formula & case & theory & remark & activation barrier relative to the adsorbed reactant [eV] & transition-state energy relative to the gas-phase reactant [eV] \\
\hline
reaction Ru(CH2CHCHCH2)(PhEt)* → Ru(CH2CHCHCH2)* + PhEt* on Ru(0001) precovered with 3.8 NH per nm² & 1.59 nm² cell, PhEt: ethylbenzene & rev-vdW-DF2 & this method missed its lab check on clean surfaces' barriers; the top lies below the separated reactants or products & -0.02 & -2.12 \\